DFT results

At the r2SCAN level, Co at the Ga position (Co_{Ga}) in indium gallium zinc oxide (#10) (with its cations ordered, in its lowest form at each charge) (remark: not checked against measurements) shows an Ω_rel at q = 0 of 0.3 Å3.
According to r²SCAN+rVV10, polar orthorhombic (Pca21) ZrO2 with Ce on 6.25% of the cation sites ((001) film at -1% biaxial strain, one quasi-random Zr30Ce2O64 cell) (remark: not checked against measurements) has an a of 5.236 Å, a cell length b of 5.037 Å and a unit-cell edge c of 5.145 Å.
According to ωB97X-D3(BJ), gaseous Co(CO)(NO)(NCMe)⁺ (doublet, cation of: (acetonitrile)(carbonyl)(nitrosyl)cobalt) has a zero-point energy correction of 1.687 eV.
According to ωB97M-V/SMD//B3LYP-D4, the third transition state in the aqueous cleavage of the Si-H bond of Si-H on the dimer of a nine-atom cage cut from Si(100) and capped with H (a cluster model of silicon) by OH⁻ (3 further explicit waters, etchant at 1 mol/L, associative path; at this point: H transfer) has an IAO charge on the central Si atom of 0.60 e and a leaving-hydrogen IAO charge of -0.42 e.
According to r²SCAN+rVV10, tetragonal P42/nmc ZrO2 (clamped to the polar phase's (001) plane at +1% biaxial strain, in its own lowest orientation) has a V per cation of 34.40 Å3 and an average in-plane normal stress, (σ1 + σ2)/2, tension positive of 4.9 GPa.
At the LAK on r²SCAN geometries level, an O atom (bonded to 2 In, 1 Ga and 1 Zn; 3.33 Å from the defect) at an O vacancy (charge +2; the missing O was bonded to 2 In and 1 Ga; nearest metals In at 2.2 Å, Ga at 2.3 Å, In at 2.6 Å, In at 3.0 Å and Ga at 3.4 Å) in amorphous In-Ga-Zn-O (In:Ga:Zn = 3:2:1) (remark: such values missed their lab check; a learned potential made the glass) shows a ¹⁷O quadrupole coupling constant (C_Q) of 1.81 MHz.
As measured, Mo (Im-3m) has a mean surface energy of 1.96 J/m² (at melting point). At the r²SCAN+rVV10 on rescaled PBEsol geometries level, the (533) surface of Mo (Im-3m) (unreconstructed, vicinal to (211)) (remark: not checked against measurements) shows a γ_surf of 3.6 J/m2.
At the PBEsol ΔSCF on r²SCAN geometries level, a Hf atom (bonded to 8 O at 2.07 to 2.42 Å; 3.3 Å into the amorphous HfO2 from the electrode's outer plane) in a stack of amorphous HfO2 between TiN(001) electrodes with 5.2 more O per nm² (remark: atoms' shifts narrowly missed their lab check; one small model of the interface; the stack has a lower, rebuilt form; the oxide's binding energies are probably too high) shows a shift in Hf 4f core-electron binding energy (CEBE) on going from HfF4 gas (vacuum-level zero) to the solid (Fermi-level zero) of -8.22 eV.